Calculated properties

C11H6Li2N6O (Ima2)
functional: r²SCAN+rVV10
mean Bader charge (Li): 0.91 e
mean Bader charge (C): 0.66 e
mean Bader charge (O): -1.27 e
mean Bader charge (N): -1.38 e
mean Bader charge (H): 0.07 e

NaAgPbCl4 (No. 74)
functional: r²SCAN+rVV10
mean Bader charge (Na): 0.88 e
mean Bader charge (Ag): 0.61 e
mean Bader charge (Pb): 1.31 e
mean Bader charge (Cl): -0.70 e

Ni2Cu2AuZn2 (No. 12)
functional: r2SCAN
mean Bader charge (Ni): 0.00 e
mean Bader charge (Cu): -0.01 e
mean Bader charge (Au): -0.65 e
mean Bader charge (Zn): 0.34 e

LiAcO2 (No. 63)
functional: r2SCAN
mean Bader charge (Li): 0.87 e
mean Bader charge (Ac): 2.19 e
mean Bader charge (O): -1.53 e

RbBrCl6 (C2/m)
functional: r²SCAN+rVV10
mean Bader charge (Rb): 0.88 e
mean Bader charge (Br): 0.23 e
mean Bader charge (Cl): -0.18 e

Y2Ag3BiSe6 (No. 12)
functional: r2SCAN
mean Bader charge (Ag): 0.43 e
mean Bader charge (Y): 1.97 e
mean Bader charge (Bi): 1.14 e
mean Bader charge (Se): -1.06 e

Ba3Sr4In4 (No. 71)
functional: r2SCAN
mean Bader charge (Ba): 1.11 e
mean Bader charge (Sr): 1.18 e
mean Bader charge (In): -2.01 e

YCuOS (P4/nmm)
functional: r2SCAN
mean Bader charge (Y): 2.17 e
mean Bader charge (Cu): 0.42 e
mean Bader charge (O): -1.41 e
mean Bader charge (S): -1.18 e